{"compound": "Co₂FeNiS₆ (cobalt iron nickel sulfide)", "space_group": "R3", "method": "PBEsol", "lattice constant a [Å]": 5.633, "lattice constant c [Å]": 14.80, "density [g/cm³]": 5.202, "mean distance to the nearest neighbour [Å]": 2.183, "shortest distance from Co to its first shell of neighbours [Å]": 2.176, "longest distance from Co to its first shell of neighbours [Å]": 2.271}